## Sc$_{2}$Ti$_{7}$Mo$_{3}$N$_{15}$ (space group Cmc2$_{1}$), spin-unpolarized
DFT-r2SCAN results
E$_{f}$: -1.50 eV/atom

## Ca3MnAsF5 (space group P63mc, no. 186)
r2SCAN+U results
bulk modulus K: 70 GPa

## CsCd$_{4}$Fe$_{5}$S$_{12}$ (space group P1)
DFT-r2SCAN results
bulk modulus K: 31 GPa

## Zr$_{3}$Ge$_{2}$ (space group P4/mbm)
DFT-r2SCAN results
modulus of rigidity: 85 GPa
Young's modulus E: 210 GPa

## AgAu$_{6}$Zn$_{2}$Al (space group P4mm)
r2SCAN+rVV10 results
computed bandgap energy: 0.00 eV

## NbVS$_{3}$ (space group P312)
r2SCAN+rVV10 results
E$_{f}$: -1.36 eV/atom

## InTiO3 (space group P21/c)
r2SCAN+U results
E$_{f}$: -2.58 eV/atom

## Cu$_{5}$RuO$_{4}$ (space group C2/c)
DFT-r2SCAN results
volume: 12.1 A^3/atom

## Ga5C4 (space group P-1)
DFT-r2SCAN results
crystal density: 4.58 g/cc
signed distance to the hull of all other phases (positive above): 69 meV/atom
atomization energy per atom: 4.89 eV/atom
D(E$_{F}$): 0.14 per eV per atom

## Y2NiRh4B4 (space group Fmmm)
DFT-r2SCAN results
computed bandgap energy: 0.00 eV

## FrRbKAs (space group F$\bar{4}$3m)
DFT-r2SCAN results
volume: 38.7 A^3/atom

## VPdGe (space group I-4m2)
DFT-r2SCAN results
volume: 17.1 A^3/atom